## cubic Ag₄Cl₃Br (#221)
r²SCAN+D3(BJ)-ATM results
Γ-point frequency of the computational cell's topmost phonon branch: 176.4 1/cm

## trigonal In₈P₇As (#156)
r2SCAN meta-GGA results
formation energy: -0.37 eV/atom

## BaInZnGa2 (F222)
OFR2 results
volume: 22.9 Å3/atom

## monoclinic Sr₂ZnO₂Br₂ (#12)
DFT (PBEsol) results
formation energy: -2.25 eV/atom

## Ni2AuPb (P4/mmm)
r2SCAN meta-GGA results
remark: without LO-TO splitting
highest-frequency Γ mode without LO–TO splitting: 184 1/cm

## CaAuO2 (C2/m)
r2SCAN meta-GGA results
volume: 14.1 Å3/atom

## trigonal Rb₂LiIrBr₆ (#164)
r2SCAN meta-GGA results
volume: 30.5 Å3/atom

## rhombohedral BeZn₃Se₄ (#160)
DFT (PBEsol) results
volume: 21.0 Å3/atom